PBE+D3(BJ) run on ordered InSe₀.₅S₀.₅ (R3m, No. 160) finished: mean atomic volume = 27.7 Å³ per atom